Q: What does DFT-LDA give for substitutional boron on the carbon site in 211 MAX phase V2AlC (1 out of 8) (remark: doubtful: it includes the strain energy of another functional's geometry)?
A: The substitution energy is 0.78 eV.

Task: estimate the DFT (PBE) result for Fe3CoB2 (Fmm2, orthorhombic).
Answer: lattice constant a 4.211 Å, lattice constant b 7.085 Å and lattice constant c 7.147 Å